DFT results

Hf3NbZn2 (P4/mmm) by DFT-r2SCAN → principal EFG component V_zz at the Nb site 7.58 ×10²¹ V/m², Nb quadrupolar asymmetry parameter η_Q 0.00, unsigned quadrupole coupling constant (QCC) of Nb 58.7 MHz, highest ν_NQR(Nb) 9.78 MHz, principal EFG component V_zz at the Zn site -0.83 ×10²¹ V/m², Zn quadrupolar asymmetry parameter η_Q 0.00
VPd9Al2 (P4/mmm) by DFT-r2SCAN → principal EFG component V_zz at the V site 1.43 ×10²¹ V/m², V quadrupolar asymmetry parameter η_Q 0.00, unsigned quadrupole coupling constant (QCC) of V 1.80 MHz, highest ν_NQR(V) 0.387 MHz, principal EFG component V_zz at the Al site 0.05 ×10²¹ V/m², Al quadrupolar asymmetry parameter η_Q 0.00
Cs2CdCr4O14·2H2O (P-1) by DFT-r2SCAN → principal EFG component V_zz at the Cs site -3.86 ×10²¹ V/m², Cs quadrupolar asymmetry parameter η_Q 0.88, unsigned quadrupole coupling constant (QCC) of Cs 0.320 MHz, highest ν_NQR(Cs) 0.063 MHz, principal EFG component V_zz at the Cd site -4.27 ×10²¹ V/m², Cd quadrupolar asymmetry parameter η_Q 0.99
Sr2LaN2 (R-3m) by r2SCAN+rVV10 → principal EFG component V_zz at the Sr site -1.06 ×10²¹ V/m², Sr quadrupolar asymmetry parameter η_Q 0.00, unsigned quadrupole coupling constant (QCC) of Sr 7.82 MHz, highest ν_NQR(Sr) 1.30 MHz, principal EFG component V_zz at the La site 2.12 ×10²¹ V/m², La quadrupolar asymmetry parameter η_Q 0.00